DFT results

TASK predicts that an O vacancy near the SiO2/polar-Al0.25Ga0.75N interfaces (1.0 Å deep in a-SiO2 beyond interface no. 1 (metal-polar Al0.25Ga0.75N(0001))) (remark: one site in one model; includes a wider rearrangement of the stack; the same calculation in HSE06 missed its lab check) has an E(+2/0) − E_V, with E_V of Al0.25Ga0.75N of 1.87 eV.